Simulation summary

## intermetallic LaMgAl (P-62m)
r2SCAN results
density: 3.92 g/cc
signed distance to the hull of all other phases (positive above): 9 meV per atom
crystal binding energy relative to isolated atoms: 3.42 eV atom⁻¹
total density of states (TDOS) at E_F: 0.25 per eV per atom

## cesium chromium telluride (Cs2CrTe2) (Ibam)
PBE results
density: 4.24 g/cc
signed distance to the hull of all other phases (positive above): 62 meV per atom
crystal binding energy relative to isolated atoms: 2.73 eV atom⁻¹
total density of states (TDOS) at E_F: 0.68 per eV per atom

## intermetallic Zr2TiMo3 (P6_3/mmc)
PBE results
density: 7.80 g/cc
signed distance to the hull of all other phases (positive above): -31 meV per atom
crystal binding energy relative to isolated atoms: 6.23 eV atom⁻¹
total density of states (TDOS) at E_F: 0.81 per eV per atom

## calcium iron oxide (CaFe2O4) (Fd-3m)
r2SCAN+U results
density: 4.20 g/cc
experimental value: CaFe2O4 (Pnma): density 4.68 g/cm³

## potassium calcium zirconium selenide (K2CaZrSe4) (P2/c)
r2SCAN+rVV10 results
density: 3.95 g/cc
signed distance to the hull of all other phases (positive above): -17 meV per atom
crystal binding energy relative to isolated atoms: 4.40 eV atom⁻¹

## Mn4O3F2 (Pmma)
r2SCAN+U results
density: 4.37 g/cc

## cesium potassium oxide (CsKO2) (Imm2)
r2SCAN results
density: 3.67 g/cc
signed distance to the hull of all other phases (positive above): 30 meV per atom
crystal binding energy relative to isolated atoms: 2.94 eV atom⁻¹

## chromium nickel silicide (Cr3Ni2Si) (I4_1/a)
r2SCAN+rVV10 results
density: 6.72 g/cc
signed distance to the hull of all other phases (positive above): 67 meV per atom
crystal binding energy relative to isolated atoms: 4.52 eV atom⁻¹
total density of states (TDOS) at E_F: 0.55 per eV per atom

## LaHI2 (P6_3/mmc)
r2SCAN+rVV10 results
density: 5.46 g/cc
signed distance to the hull of all other phases (positive above): -70 meV per atom
crystal binding energy relative to isolated atoms: 3.88 eV atom⁻¹

## Ag2TeSe (Pca2_1)
PBE results
density: 6.80 g/cc
signed distance to the hull of all other phases (positive above): 24 meV per atom
crystal binding energy relative to isolated atoms: 2.57 eV atom⁻¹

## U2As3Se (P4mm)
r2SCAN results
density: 9.60 g/cc
signed distance to the hull of all other phases (positive above): 2 meV per atom
crystal binding energy relative to isolated atoms: 4.77 eV atom⁻¹
total density of states (TDOS) at E_F: 0.60 per eV per atom

## MgPd2In (Fm-3m)
r2SCAN results
density: 8.81 g/cc
signed distance to the hull of all other phases (positive above): -15 meV per atom
crystal binding energy relative to isolated atoms: 3.78 eV atom⁻¹
total density of states (TDOS) at E_F: 0.35 per eV per atom

## BaCdOSe (P6_3mc)
r2SCAN+rVV10 results
density: 5.73 g/cc
signed distance to the hull of all other phases (positive above): -36 meV per atom
crystal binding energy relative to isolated atoms: 4.17 eV atom⁻¹

## TaO2Cl (P2_1/c)
r2SCAN results
density: 5.98 g/cc
signed distance to the hull of all other phases (positive above): 59 meV per atom
crystal binding energy relative to isolated atoms: 6.33 eV atom⁻¹

## lithium uranium nitride (Li3UN3) (P-31m)
PBE results
density: 6.05 g/cc
signed distance to the hull of all other phases (positive above): 162 meV per atom
crystal binding energy relative to isolated atoms: 4.70 eV atom⁻¹

## Mg(BrO3)2 (Fdd2)
r2SCAN results
density: 4.00 g/cc
signed distance to the hull of all other phases (positive above): 246 meV per atom
crystal binding energy relative to isolated atoms: 2.81 eV atom⁻¹

## scandium nickel boride (Sc2Ni6B) (Fm-3m)
r2SCAN results
density: 7.10 g/cc
signed distance to the hull of all other phases (positive above): -16 meV per atom
crystal binding energy relative to isolated atoms: 5.17 eV atom⁻¹
total density of states (TDOS) at E_F: 0.53 per eV per atom

## rocksalt-derived Mg2NbN3 (C2/m)
r2SCAN results
density: 4.88 g/cc
signed distance to the hull of all other phases (positive above): 18 meV per atom
crystal binding energy relative to isolated atoms: 5.26 eV atom⁻¹

## Sm3MnPO3Te (P4/nmm)
r2SCAN results
density: 6.97 g/cc
signed distance to the hull of all other phases (positive above): -44 meV per atom

## WO3 (P21/m)
r2SCAN+D4 results
density: 7.71 g/cc
signed distance to the hull of all other phases (positive above): 76 meV per atom
experimental value: WO3 (monoclinic, P21/c): density 7.2 g/cm³

## α-B2O3 (P3_121)
r2SCAN results
density: 2.53 g/cc
crystal binding energy relative to isolated atoms: 6.72 eV atom⁻¹
experimental value: density 2.56 g/cm³ (B2O3-I (hexagonal)), cohesive energy 6.4718 eV per atom (hexagonal, 0 K)

## iron scandium fluoride (FeScF6) (Fm-3m)
r2SCAN results
density: 2.91 g/cc
signed distance to the hull of all other phases (positive above): 17 meV per atom
crystal binding energy relative to isolated atoms: 5.17 eV atom⁻¹

## lithium manganese chromium oxide (LiMn2CrO6) (R3)
r2SCAN+U results
density: 4.74 g/cc

## BiSb2O4Cl (P4/mmm)
r2SCAN+rVV10 results
density: 7.11 g/cc
signed distance to the hull of all other phases (positive above): 99 meV per atom
crystal binding energy relative to isolated atoms: 3.98 eV atom⁻¹